Crystal  Symmetry  System  Method  Remark  Result
Tl2PbBr4  C2/m  -  GGA-PBEsol  -  electron effective mass 0.26 electron masses
orthorhombic MoNbO5  No. 38  pressure: 2 GPa  MS1  -  density of states within about 0.2 eV of the Fermi level 0.138 states/eV per atom; spin polarisation near the Fermi level 57.29 %; largest spin moment on one atom 0.807 μB
C8H6O4S2W  P-1  at 1 GPa  HSE06+D3  -  calculated smallest direct gap 2.493 eV; hole mass (harmonic mean over directions) 3.236 m_e
Pb3Cd2Se5  R-3m  -  optPBE-vdW  doubtful: it includes the strain energy of another functional's geometry  formation energy -0.6 eV per atom
orthorhombic GaTi3  No. 63  -  r²SCAN  -  density 5.481 g/cm³; mean distance to the nearest neighbour 2.783 Å; lattice constant a 5.683 Å; lattice constant b 9.846 Å; lattice constant c 4.620 Å; mean distance from the Ga site to its 12 nearest neighbours 2.827 Å
MnRhCoGe  F-43m  -2% uniaxial strain along [111]  LDA  -  volume 12 Å³ per atom
trigonal In3PAs2  No. 164  -  GGA-PBEsol  -  bulk modulus 75 GPa
monoclinic As7PS12  No. 6  -  B3LYP  -  calculated smallest direct gap 2.418 eV